{"formula": "Cs2Pd2PtSe4", "sg": "No. 69", "case": "+1.5% biaxial strain in the (010) plane", "xc": "r2SCAN+D3(BJ)", "V/N [A^3/atom]": 28.9}